| Formula | Symmetry | Case | Method | Remark | Result |
|---|---|---|---|---|---|
| RuAl | Pm-3m | substitutional Nb on the Ru sublattice at an anti-phase boundary on (110), 1/2[1-11] translation, with the structure then moved off ideal parallel to the fault plane | r²SCAN | not checked against measurements; the reference site may not be converged | ΔE_seg (site adjacent to the fault plane, nearest position, negative = segregation favored) -0.073 eV |
| substitutional Ni atom in the top layer of Pd(100) | - | - | RPBE on rescaled rev-vdW-DF2 geometries | the same calculation in rev-vdW-DF2 missed its lab check on pure metals; magnetic, but relaxed without spin; reference state: magnetic, but relaxed without spin | segregation energy relative to the equivalent site 3.9 Å below the surface (negative if this site is favored) 0.22 eV |